First-principles data

* gaseous ReF5I: ωB97X-D3(BJ) electric dipole magnitude 2.50 D
* gaseous SnCl2(NEt2), name: dichloro(diethylamido)tin: binary-encounter-Bethe (BEB) theory on G0W0 levels//ωB97X-D3(BJ) (remark: not checked against measurements) Maxwellian electron-impact ionization rate coefficient at T_e = 2 eV 8.2e-16 m³/s, Maxwellian electron-impact ionization rate coefficient at T_e = 3 eV 6.3e-15 m³/s, Maxwellian electron-impact ionization rate coefficient at T_e = 5 eV 3.9e-14 m³/s, Maxwellian electron-impact ionization rate coefficient at T_e = 10 eV 1.9e-13 m³/s